PBE+D3(BJ) gives hexagonal GaAlB2N4 (P-6m2) (at 1 gigapascals) an orientationally averaged effective hole mass (harmonic average) of 0.554 m₀.